DFT results

MgFeSiO$_{4}$ (space group Imm2)
functional: DFT (PBEsol)
magnetic moment per atom: 0.00 Bohr magnetons per atom

KFeO2 (space group P3121)
functional: hybrid DFT (HSE06)
magnetic moment per atom: 0.00 Bohr magnetons per atom

YPtGa (space group Pnma)
functional: DFT (PBE)
magnetic moment per atom: 0.00 Bohr magnetons per atom

titanium monosilicide (space group P4/mmm)
functional: DFT (r2SCAN)
magnetic moment per atom: 0.00 Bohr magnetons per atom

beta-tridymite-type beryllium difluoride (space group P6$_{3}$/mmc)
functional: DFT (PBE)
magnetic moment per atom: 0.00 Bohr magnetons per atom

LuYBr$_{3}$ (space group C2/m)
functional: r2SCAN+rVV10
magnetic moment per atom: 0.00 Bohr magnetons per atom

TlScS$_{2}$ (space group P-3m1)
functional: hybrid DFT (HSE06)
magnetic moment per atom: 0.00 Bohr magnetons per atom

CrB-type scandium monosilicide
functional: DFT (PBE)
magnetic moment per atom: 0.00 Bohr magnetons per atom

Ni$_{6}$BP$_{2}$ (space group P-6)
functional: DFT (r2SCAN)
magnetic moment per atom: 0.00 Bohr magnetons per atom

TiAs$_{2}$Se$_{2}$S$_{3}$ (space group C2)
functional: vdW-DF-cx
magnetic moment per atom: 0.00 Bohr magnetons per atom

Pb$_{7}$Hg$_{3}$S$_{10}$ (space group C2/m)
functional: r2SCAN+rVV10
magnetic moment per atom: 0.00 Bohr magnetons per atom

ScIn (space group P4/mmm)
functional: DFT (r2SCAN)
magnetic moment per atom: 0.00 Bohr magnetons per atom

lanthanum magnesium titanate (space group I4/m)
functional: hybrid DFT (HSE06)
magnetic moment per atom: 0.00 Bohr magnetons per atom

Ca$_{3}$PtTl (space group Pmc2$_{1}$)
functional: DFT (r2SCAN)
magnetic moment per atom: 0.00 Bohr magnetons per atom

BaSc$_{2}$Si$_{2}$O$_{8}$ (space group R-3)
functional: DFT (r2SCAN)
magnetic moment per atom: 0.00 Bohr magnetons per atom

Sr$_{2}$CuFeN$_{2}$ (space group P4$_{2}$/mnm)
functional: DFT (r2SCAN)
magnetic moment per atom: 0.00 Bohr magnetons per atom

Ca2ThMn4Si4 (space group I4/mmm)
functional: DFT (r2SCAN)
magnetic moment per atom: 0.00 Bohr magnetons per atom

caesium hexachloroniobate(V) (space group R-3)
functional: r2SCAN+rVV10
magnetic moment per atom: 0.00 Bohr magnetons per atom

Li3Ga3Te2O12 (space group P2)
functional: DFT (r2SCAN)
magnetic moment per atom: 0.00 Bohr magnetons per atom

Pt2Te3 (space group R-3)
functional: optB86b-vdW
magnetic moment per atom: 0.00 Bohr magnetons per atom

Rb$_{2}$NbBr$_{6}$Cl (space group Fd-3m)
functional: DFT (r2SCAN)
magnetic moment per atom: 0.00 Bohr magnetons per atom

Sr2BiFeO6 (space group C2/m)
functional: r2SCAN+U
magnetic moment per atom: 0.00 Bohr magnetons per atom

NaPrO$_{2}$ (space group I4$_{1}$/amd)
functional: DFT (r2SCAN)
remark: 4f moments left out
magnetic moment per atom: 0.00 Bohr magnetons per atom

monoclinic double perovskite Pb$_{2}$CoTeO$_{6}$ (space group P2$_{1}$/c)
functional: r2SCAN+U
magnetic moment per atom: 0.00 Bohr magnetons per atom